We ran r2SCAN+rVV10 on a neutral vacancy on the Se sublattice (site 1 of 6) in PdZrMoSe₆ (space group No. 8) (27-atom supercell) and found that its mean outward shift of the defect site's first shell of neighbours is 0.109 Å and its largest shift of a host atom is 0.284 Å.